Calculated properties

Task: estimate the DFT (PBEsol) result for SnZr₃ (space group Fm-3m) (+3% uniaxial strain along [111]).
Answer: lowest optical phonon at the zone centre (negative if imaginary) 110.8 cm⁻¹

Task: estimate the DFT (PBEsol) result for GaAlAsSb (space group R3m).
Answer: lowest optical phonon at the zone centre (negative if imaginary) 53.24 cm⁻¹

Q: What does EAM (force field) give for CuCo3 (space group P4/mmm)?
A: The lowest optical phonon at the zone centre (negative if imaginary) is 137.6 cm⁻¹.

Q: What does PET-OMat-S (machine-learned potential) give for HfGeSi₂O₈ (space group Pmmm)?
A: The lowest optical phonon at the zone centre (negative if imaginary) is -106.2 cm⁻¹.

Task: estimate the PET-OMat-S (machine-learned potential) result for TiRuO3 (space group R3c).
Answer: lowest optical phonon at the zone centre (negative if imaginary) 112.6 cm⁻¹

Task: estimate the DFT (PBEsol) result for AuCl (space group P6₃mc).
Answer: lowest optical phonon at the zone centre (negative if imaginary) -55.13 cm⁻¹

Q: What does PET-OMat-S (machine-learned potential) give for W7Ta (space group P-4m2)?
A: The lowest optical phonon at the zone centre (negative if imaginary) is 99.76 cm⁻¹.

Task: estimate the r2SCAN meta-GGA result for NbTaP₂ (space group Imm2).
Answer: lowest optical phonon at the zone centre (negative if imaginary) 159.4 cm⁻¹

Task: estimate the MACE-MPA-0 (machine-learned potential) result for BiSb₇ (space group R3m).
Answer: lowest optical phonon at the zone centre (negative if imaginary) 39.01 cm⁻¹

Q: What does PET-OMat-S (machine-learned potential) give for Hg₂LiNaTe₂ (space group P-3m1)?
A: The lowest optical phonon at the zone centre (negative if imaginary) is -82.59 cm⁻¹.

Task: estimate the DFT (PBEsol) result for Pb₃Y (space group Pm-3m) (on the lattice of CaPb3).
Answer: lowest optical phonon at the zone centre (negative if imaginary) 62.95 cm⁻¹

Task: estimate the MACE-MPA-0 (machine-learned potential) result for Ti₂FeMnO₆ (space group R3) (remark: not the ground state).
Answer: lowest optical phonon at the zone centre (negative if imaginary) 121.5 cm⁻¹

Q: What does SevenNet-l3i5 (machine-learned potential) give for Pd₂CaAs₂ (space group I4/mmm) (+3% biaxial strain in the (001) plane)?
A: The lowest optical phonon at the zone centre (negative if imaginary) is -47.10 cm⁻¹.

Q: What does vdW-DF-cx give for HgMgSe₂ (space group P3m1) (-2.25% uniaxial strain along [1-100], other dimensions held)?
A: The lowest optical phonon at the zone centre (negative if imaginary) is 22.96 cm⁻¹.

Task: estimate the SevenNet-l3i5 (machine-learned potential) result for Al₅InSb₂As₄ (space group Pmm2).
Answer: lowest optical phonon at the zone centre (negative if imaginary) 38.61 cm⁻¹

Q: What does r2SCAN+D4 give for orthorhombic SiS₂ (+1.6% biaxial strain in the (001) plane)?
A: The lowest optical phonon at the zone centre (negative if imaginary) is 68.72 cm⁻¹, the mean electronic relative permittivity is 3.734 and the long-wavelength refractive index (mean over directions) is 1.932.